According to transition-state theory with Eckart tunneling on PBE0-D3(BJ)//ωB97X-D3(BJ), the vapor-phase oxidative addition (OA) step Pt(PF₃)₃ + H₂ → PtH₂(PF₃)₃ (remark: the same calculation in ωB97M-V missed its lab check on rates; part of the path wasn't followed, so the barrier may be higher; may be far slower at low pressure) has a log₁₀ of the second-order rate constant (cm³ molecule⁻¹ s⁻¹) in the infinite-pressure limit at 100 °C of -14.1, a log₁₀ of the second-order rate constant (cm³ molecule⁻¹ s⁻¹) in the infinite-pressure limit at 200 °C of -13.5, a log₁₀ of the second-order rate constant (cm³ molecule⁻¹ s⁻¹) in the infinite-pressure limit at 300 °C of -13.1 and a log₁₀ of the second-order rate constant (cm³ molecule⁻¹ s⁻¹) in the infinite-pressure limit at 400 °C of -12.8.
At the rev-vdW-DF2//r2SCAN+rVV10 level, the etch step (*O)3SiF + H2O(g) + H2O(g) → (*O)2SiF(OH) + *OH + H2O(g) (H2O breaking the Si-O back bond, with a second H2O as the proton's relay) on (101) surface of α-cristobalite SiO₂ with a single-silanol density of 4.9 nm⁻² (1.63 nm² cell) (remark: r2SCAN+rVV10 missed its lab check on barriers) shows an activation energy from the adsorbed state of 1.34 eV, a TS energy relative to isolated reactants of 0.20 eV and an energy barrier for the back reaction from the adsorbed product complex of 0.23 eV.
At the scalar-relativistic PBE0 level, a free pair of neutral lithium and tellurium atoms (lowest electronic state found, relative to the separate atoms) (remark: not checked against measurements) shows a two-body interaction energy at 0.35 Å separation of 911.3 eV, a two-body interaction energy at 0.4 Å separation of 654.3 eV, a two-body interaction energy at 0.45 Å separation of 486.8 eV, a two-body interaction energy at 0.5 Å separation of 371.7 eV, a two-body interaction energy at 0.6 Å separation of 224.2 eV and a two-body interaction energy at 0.7 Å separation of 136.9 eV.
According to harmonic transition-state theory on r2SCAN+rVV10//rev-vdW-DF2, CH₃C(O)₂CHC(CH₃)O* → acac* + O* on the Ru(0001) surface (acac: acetylacetonate) (remark: the same calculation in rev-vdW-DF2 missed its lab check on barriers) has a log10 kf(200 °C) in s⁻¹ of 11.5, a log10 kf(300 °C) in s⁻¹ of 11.9, a log10 kf(400 °C) in s⁻¹ of 12.1 and a log10 of the site-normalized backward rate constant in s⁻¹ at unit coverages, 300 °C of 0.9.
At the LAK on r2SCAN geometries level, GaAs:Cd (F-43m, N_Cd = 3.4×10²⁰ cm⁻³, 1.56% of Ga sites) (periodic array of neutral dopants, at the undoped r2SCAN lattice, no spin-orbit coupling) (remark: not checked against measurements) shows a hole–dopant scattering potential (rms matrix element × cell volume) for states 0.48 Å⁻¹ apart and 0.20 eV from the band edge of 61 eV Å³.
At the r2SCAN+rVV10//rev-vdW-DF2 level, the reaction CH3CHCH* → CH3CCH* + H* on Al-terminated Al3Ti(110) (remark: the same calculation in rev-vdW-DF2 missed its lab check) shows a reaction barrier measured from the adsorbed reactant of 0.70 eV.
According to RPBE//rev-vdW-DF2, the reaction C2H4* → 2 CH2* on W(110) (remark: not checked against measurements) has a ΔrE for separately adsorbed species of -0.34 eV.
According to LDA, wz-AlN:Ca,Zr with 16.7% Ca and 16.7% Zr as percentages of all cation sites ((0001) film at +2% biaxial strain, one quasi-random Al32Ca8Zr8N48 cell) (remark: not checked against measurements) has a √(C33^D/ρ) of 7.76 km s⁻¹.
At the scalar-relativistic LDA level, an isolated pair of neutral I and Hf atoms (lowest electronic state found, relative to the separate atoms) (remark: not checked against measurements) shows a two-body interaction energy at 0.9 Å separation of 455.4 eV and a two-body interaction energy at 1 Å separation of 292.0 eV.
At the HISS level, an O vacancy near the interface of amorphous Al2O3 on amorphous SiO2 (2.1 Å into the amorphous Al2O3 from interface 1) (remark: one site in one model; shallow levels aren't counted; a lower structure may be missing) shows an equilibrium trap charge state with EF at Ev of a-Al₂O₃ of 2 e and a q at EF = E_CBM of amorphous Al₂O₃ of 0.00 e.
At the PBEsol level, perovskite LaLuO3 ((001) film at 0% biaxial strain, space group Pnma, pseudocubic axes a ≤ b) (remark: not checked against measurements) shows a lattice parameter a of 4.138 Å, a length of lattice vector b of 4.138 Å, a unit-cell edge length c of 4.138 Å, a formula-unit volume of 70.82 Å³, a mean bridging-anion bond angle between neighbouring octahedra of 142.3 deg and a maximum deviation from 90° of the angles between lattice vectors of 1.8 deg.
At the scalar-relativistic ωB97M-V level, a free pair of neutral gallium and rhodium atoms (lowest electronic state found, spin-unrestricted) (remark: unlike r2SCAN's) shows a net unpaired electron count at an internuclear distance of 0.3 Å of 2.
At the r2SCAN+rVV10 level, the band of the Zr-F stretch of F bonded to two Zr (mixed with the antisymmetric Zr-F stretch of F bonded to three Zr; skeletal bend at Zr bonded to five F and three O; 6 modes per cell) on fluorinated monoclinic ZrO2(-111), with 18.0 F per nm² (1.3 nm² cell) (remark: not checked against measurements; less sure, as it couples to atoms that were held) shows an infrared intensity per cell for polarization perpendicular to the surface of 63 km/mol.
At the rev-vdW-DF2 level, COH* -> OH* + C* at the Si-terminated tetragonal WSi₂ (112) surface (remark: the surface itself rearranges) shows a length of the breaking C-O bond in the transition state of 1.73 Å, a ν‡ (magnitude of the imaginary frequency, fixed slab) of 368 cm^-1, a net QTAIM charge on the adsorbate in the transition state of -2.00 e and a ZPE correction to the forward barrier of -0.04 eV.
At the LDA level, B4-type AlN with 8.33% of its cation sites occupied by B, columnar dopant ordering along the c axis (stress-free, Al44B4N48 cell, uniform polarization reversal through the layered hexagonal structure) shows a c-axis spontaneous polarization, half the polarization change on switching of 139.5 μC/cm².
According to r2SCAN+rVV10, w-AlN:B with B at 16.7% of cation sites (stress-free, one quasi-random Al40B8N48 cell) has a mean Z* of Al normal to the c axis of 2.54 e, an average Born effective charge of Al, ∥ c of 2.72 e, a mean Z* of B normal to the c axis of 2.31 e, an average Born effective charge of B, ∥ c of 2.32 e, a mean Z* of N normal to the c axis of -2.50 e and an average Born effective charge of N, ∥ c of -2.65 e.